Q: What does HSE give for NaLi3Sr2O4 in Cm (remark: doubtful: it includes the strain energy of another functional's geometry)?
A: The formation energy referenced to the P3̄m1 phases of Na₂SrO₂ and Li₂SrO₂ is 21.84 meV atom⁻¹.

Task: estimate the B3PW91 result for Na₃LiSr₂O₄ in Cm (remark: doubtful: it includes the strain energy of another functional's geometry).
Answer: formation energy referenced to the P3̄m1 phases of Na₂SrO₂ and Li₂SrO₂ 20.27 meV atom⁻¹